DFT results

| Compound | Symmetry | Functional | Result |
|---|---|---|---|
| SrMg4Ga2 | Cmmm | r²SCAN | C44 38.0 GPa; C55 31.9 GPa; C66 35.7 GPa |
| Cu2F7Na2 | Imma | r²SCAN | formation energy from the elements -2.26 eV per atom |
| C20H34N4O18U2 | P-1 | r²SCAN+rVV10 shifted to the HSE06 gap | photon energy at which the direct absorption coefficient reaches 1 μm⁻¹ 3.30 eV; computed energy difference ΔE (absorption onset minus band gap) 0.25 eV; photon energy at which the direct absorption coefficient reaches 10 μm⁻¹ 4.54 eV; α at 589 nm (direct transitions only) 0.00 per μm; ideal solar cell efficiency for a 0.5 μm thick absorber with direct absorption only 1.3 % |
| As3BaPd5 | Cmcm | r²SCAN | avg. Bader charge (Ba) 1.35 e; avg. Bader charge (Pd) -0.17 e; avg. Bader charge (As) -0.17 e |
| Hf2Pt3Rh3 | Pmmm | r²SCAN | maximum ρλ over the transport axes 13.2 ×10⁻¹⁶ Ω m² |
| Nb3Ti13 | Amm2 | r²SCAN | formation energy from the elements 0.07 eV per atom |
| NiRh4ZnGa2 | P4/mmm | r²SCAN | avg. Bader charge (Ni) 0.31 e; avg. Bader charge (Rh) -0.52 e; avg. Bader charge (Zn) 0.51 e; avg. Bader charge (Ga) 0.63 e |
| Au3Ba4Mg | Pmm2 | r²SCAN | zz component of the Mg electric-field-gradient tensor in its principal axis system 1.30 ×10²¹ V/m²; EFG asymmetry parameter η at the Mg site 0.55; magnitude of the Mg quadrupole coupling constant 6.26 MHz; Mg NQR frequency ν_NQR (highest line) 1.78 MHz |
| V5Se4S4 | C2/m | r²SCAN | depth of the other spin channel's band edge below the valence band maximum 0.24 eV; E_CBM(opposite spin) − E_CBM 0.19 eV |
| F5ScSn | C2/c | r²SCAN | scandium 3d occupation number per atom 1.0; DOS-weighted average of E − E_VBM over occupied Sc 3d states -4.49 eV; tin 5s occupation number per atom 1.7; DOS-weighted average of E − E_VBM over occupied Sn 5s states -2.79 eV; tin 5p occupation number per atom 0.8; DOS-weighted average of E − E_VBM over occupied Sn 5p states -3.55 eV |
| I2K2Rb2S | I4/mmm | r²SCAN+rVV10 shifted to the HSE06 gap | long-wavelength refractive index 1.69; clamped-ion dielectric permittivity ε(∞) 2.86; refractive index at 589 nm 1.75; long-wavelength Δn 0.025; birefringence Δn at 589 nm 0.027; photon energy at which the direct absorption coefficient reaches 1 μm⁻¹ 2.64 eV |
| Ni3WZn2 | P4/mmm | r²SCAN | shortest Ni–Zn distance 2.49 angstrom; shortest W–Ni distance 2.62 angstrom |